transition-state theory on ωB97M-V//r2SCAN+rVV10 run on amorphous Al2O3 surface bearing 7.2 OH groups per nm², tetrakis(dimethylamido)hafnium adsorbed on a full inhibitor layer of butylphosphonic acid (bound by BuPO3H2 + OH* → PC4H10O3* + H2O; 5.4 per nm²), less one molecule per cell,, surface cell area 1.11 nm² (remark: not checked against measurements; one patch of a glass that a learned potential made; the reference layer relaxed to a lower form; the slab has a lower form; with estimated vibrations) finished: Arrhenius E_des for intact molecular desorption at 250 °C = 0.95 eV, 150 °C rate constant for desorption as the intact molecule, as log10(k/s⁻¹) = 7.8, 250 °C rate constant for desorption as the intact molecule, as log10(k/s⁻¹) = 10.0, 350 °C rate constant for desorption as the intact molecule, as log10(k/s⁻¹) = 11.4
transition-state theory on ωB97M-V//r2SCAN+rVV10 run on methylated amorphous SiO2 (a model of SiOCH), with 2.8 Si-CH3 and 1.4 OH per nm², hexanethiol adsorbed, 1.45 nm² cell (remark: not checked against measurements; one patch of a glass that a learned potential made; the slab may have a lower form) finished: Arrhenius E_des for intact molecular desorption at 250 °C = 0.81 eV, 150 °C rate constant for desorption as the intact molecule, as log10(k/s⁻¹) = 8.1, 250 °C rate constant for desorption as the intact molecule, as log10(k/s⁻¹) = 9.9, 350 °C rate constant for desorption as the intact molecule, as log10(k/s⁻¹) = 11.2, 450 °C rate constant for desorption as the intact molecule, as log10(k/s⁻¹) = 12.0
transition-state theory on r2SCAN+rVV10 run on amorphous Si3N4 with surface densities of 4.3 NH2 and 4.3 NH per nm², tricarbonyl(1,3-cyclohexadiene)ruthenium adsorbed on a full inhibitor layer of acetic acid (bound by AcOH + NH2* → C2H3O2* + NH3; 4.3 per nm²), less one molecule per cell,, surface cell area 1.16 nm² (remark: not checked against measurements; one patch of a glass that a learned potential made; the slab has a lower form; with estimated vibrations) finished: Arrhenius E_des for intact molecular desorption at 250 °C = 0.69 eV, log10(ν_des / s⁻¹) for desorption of the intact molecule at 250 °C = 18.1, 150 °C rate constant for desorption as the intact molecule, as log10(k/s⁻¹) = 9.8, 250 °C rate constant for desorption as the intact molecule, as log10(k/s⁻¹) = 11.4, 350 °C rate constant for desorption as the intact molecule, as log10(k/s⁻¹) = 12.4
transition-state theory on optB88-vdW//r2SCAN+rVV10 run on hydroxylated monoclinic ZrO2(-111), with 4.5 bridging OH per nm², MoCl5 adsorbed on a full inhibitor layer of butanethiol (bound by BuSH + OH* → C4H9S* + H2O; 3.0 per nm²), 1.33 nm² cell (remark: not checked against measurements; with estimated vibrations) finished: Arrhenius E_des for intact molecular desorption at 400 °C = 2.27 eV, 250 °C rate constant for desorption as the intact molecule, as log10(k/s⁻¹) = -4.1, 400 °C rate constant for desorption as the intact molecule, as log10(k/s⁻¹) = 0.8, 550 °C rate constant for desorption as the intact molecule, as log10(k/s⁻¹) = 3.9
transition-state theory on r2SCAN+rVV10 run on clean Ru(0001), tricarbonyl(2,3-dimethylbutadiene)ruthenium adsorbed on a full inhibitor layer of acetylacetone (enol) (bound by Hacac → C5H7O2* + ½ H2; 2.5 per nm²), surface cell area 1.57 nm² (remark: not checked against measurements; it binds more strongly between the inhibitors; rates may be too high at low temperature; with estimated vibrations) finished: Arrhenius E_des for intact molecular desorption at 250 °C = 0.68 eV, log10(ν_des / s⁻¹) for desorption of the intact molecule at 250 °C = 18.4, 150 °C rate constant for desorption as the intact molecule, as log10(k/s⁻¹) = 10.4, 250 °C rate constant for desorption as the intact molecule, as log10(k/s⁻¹) = 11.9, 350 °C rate constant for desorption as the intact molecule, as log10(k/s⁻¹) = 13.0
transition-state theory on r2SCAN+rVV10 run on clean W(110), Mo(CO)6 adsorbed on a full inhibitor layer of 2,2,6,6-tetramethyl-3,5-heptanedione (enol) (bound by Hthd → C11H19O2* + ½ H2; 1.3 per nm²), less one molecule per cell,, surface cell area 1.48 nm² (remark: not checked against measurements; the adsorbed molecule has taken so much charge that it has all but reacted; with estimated vibrations) finished: Arrhenius E_des for intact molecular desorption at 250 °C = 5.77 eV, log10(ν_des / s⁻¹) for desorption of the intact molecule at 250 °C = 19.5, 150 °C rate constant for desorption as the intact molecule, as log10(k/s⁻¹) = -49.3, 250 °C rate constant for desorption as the intact molecule, as log10(k/s⁻¹) = -36.1, 350 °C rate constant for desorption as the intact molecule, as log10(k/s⁻¹) = -27.2
transition-state theory on r2SCAN+rVV10 run on clean Cu(111), benzotriazole adsorbed, surface cell area 0.88 nm² finished: Arrhenius E_des for intact molecular desorption at 250 °C = 1.01 eV, log10(ν_des / s⁻¹) for desorption of the intact molecule at 250 °C = 17.4, 150 °C rate constant for desorption as the intact molecule, as log10(k/s⁻¹) = 5.4, 250 °C rate constant for desorption as the intact molecule, as log10(k/s⁻¹) = 7.7, 350 °C rate constant for desorption as the intact molecule, as log10(k/s⁻¹) = 9.2, 450 °C rate constant for desorption as the intact molecule, as log10(k/s⁻¹) = 10.3
transition-state theory on rev-vdW-DF2//r2SCAN+rVV10 run on clean TiN(100) surface, methoxytrimethylsilane adsorbed, surface cell area 1.16 nm² (remark: not checked against measurements) finished: Arrhenius E_des for intact molecular desorption at 250 °C = 0.73 eV, 150 °C rate constant for desorption as the intact molecule, as log10(k/s⁻¹) = 9.8, 250 °C rate constant for desorption as the intact molecule, as log10(k/s⁻¹) = 11.5, 350 °C rate constant for desorption as the intact molecule, as log10(k/s⁻¹) = 12.6
transition-state theory on ωB97M-V//r2SCAN+rVV10 run on amorphous HfO2 surface bearing 6.7 OH groups per nm², (2,4-dimethylpentadienyl)(ethylcyclopentadienyl)ruthenium adsorbed, surface cell area 1.19 nm² (remark: not checked against measurements; one patch of a glass that a learned potential made) finished: Arrhenius E_des for intact molecular desorption at 250 °C = 1.42 eV, 150 °C rate constant for desorption as the intact molecule, as log10(k/s⁻¹) = 1.1, 250 °C rate constant for desorption as the intact molecule, as log10(k/s⁻¹) = 4.3, 350 °C rate constant for desorption as the intact molecule, as log10(k/s⁻¹) = 6.5, 450 °C rate constant for desorption as the intact molecule, as log10(k/s⁻¹) = 8.1
transition-state theory on optB88-vdW//r2SCAN+rVV10 run on a-Si2N2O with mixed termination (1.7 NH2 + 3.4 OH + 3.4 NH per nm²), tricarbonyl(trimethylenemethane)ruthenium adsorbed, surface cell area 1.18 nm² (remark: not checked against measurements; one patch of a glass that a learned potential made; the slab has a lower form) finished: Arrhenius E_des for intact molecular desorption at 250 °C = 0.75 eV, 150 °C rate constant for desorption as the intact molecule, as log10(k/s⁻¹) = 8.2, 250 °C rate constant for desorption as the intact molecule, as log10(k/s⁻¹) = 10.0, 350 °C rate constant for desorption as the intact molecule, as log10(k/s⁻¹) = 11.1, 450 °C rate constant for desorption as the intact molecule, as log10(k/s⁻¹) = 11.9
transition-state theory on rev-vdW-DF2//r2SCAN+rVV10 run on wurtzite CoO(0001) with 5.7 bridging OH per nm² (a model of native cobalt oxide), HfCl4 adsorbed on a full inhibitor layer of butanethiol (bound by BuSH + OH* → C4H9S* + H2O; 5.7 per nm²), less one molecule per cell,, surface cell area 1.40 nm² (remark: not checked against measurements; this method nearly closes the oxide's gap; with estimated vibrations) finished: Arrhenius E_des for intact molecular desorption at 250 °C = 0.49 eV, 150 °C rate constant for desorption as the intact molecule, as log10(k/s⁻¹) = 10.9, 250 °C rate constant for desorption as the intact molecule, as log10(k/s⁻¹) = 12.1, 350 °C rate constant for desorption as the intact molecule, as log10(k/s⁻¹) = 12.8
transition-state theory on rev-vdW-DF2//r2SCAN+rVV10 run on amorphous Ta2O5 surface bearing 4.7 OH groups per nm², HfCl4 adsorbed on a full inhibitor layer of trimethoxy(propyl)silane (bound by Si(nPr)(OMe)3 + H* → SiC5H13O2* + CH4O; 1.6 per nm²), surface cell area 1.27 nm² (remark: not checked against measurements; one patch of a glass that a learned potential made; the slab has a lower form; with estimated vibrations) finished: Arrhenius E_des for intact molecular desorption at 250 °C = 1.27 eV, 150 °C rate constant for desorption as the intact molecule, as log10(k/s⁻¹) = 1.9, 250 °C rate constant for desorption as the intact molecule, as log10(k/s⁻¹) = 4.9, 350 °C rate constant for desorption as the intact molecule, as log10(k/s⁻¹) = 6.8
transition-state theory on optB88-vdW//r2SCAN+rVV10 run on clean Mo(110), bis(cyclopentadienyl)dihydridomolybdenum adsorbed, surface cell area 1.12 nm² (remark: not checked against measurements; the adsorbed molecule has a nearly broken bond) finished: Arrhenius E_des for intact molecular desorption at 250 °C = 3.14 eV, 150 °C rate constant for desorption as the intact molecule, as log10(k/s⁻¹) = -19.2, 250 °C rate constant for desorption as the intact molecule, as log10(k/s⁻¹) = -12.0, 350 °C rate constant for desorption as the intact molecule, as log10(k/s⁻¹) = -7.1, 450 °C rate constant for desorption as the intact molecule, as log10(k/s⁻¹) = -3.7
transition-state theory on ωB97M-V//r2SCAN+rVV10 run on amorphous TiO2 surface bearing 4.1 OH groups per nm², tricarbonyl(trimethylenemethane)ruthenium adsorbed on a full inhibitor layer of trimethoxy(propyl)silane (bound by Si(nPr)(OMe)3 + H* → SiC5H13O2* + CH4O; 2.0 per nm²), surface cell area 1.46 nm² (remark: not checked against measurements; one patch of a glass that a learned potential made; with estimated vibrations) finished: Arrhenius E_des for intact molecular desorption at 250 °C = 0.61 eV, 150 °C rate constant for desorption as the intact molecule, as log10(k/s⁻¹) = 10.3, 250 °C rate constant for desorption as the intact molecule, as log10(k/s⁻¹) = 11.7, 350 °C rate constant for desorption as the intact molecule, as log10(k/s⁻¹) = 12.6